{"compound": "Pd3Bi", "space_group": "Pmma", "system": "(001) surface", "method": "r²SCAN", "γ_surf [J/m^2]": 0.9}
{"compound": "rhombohedral Mo₃N₂", "space_group": "R3̄m", "system": "(101̄7) facet", "method": "GGA-PBEsol", "γ_surf [J/m^2]": 2.9}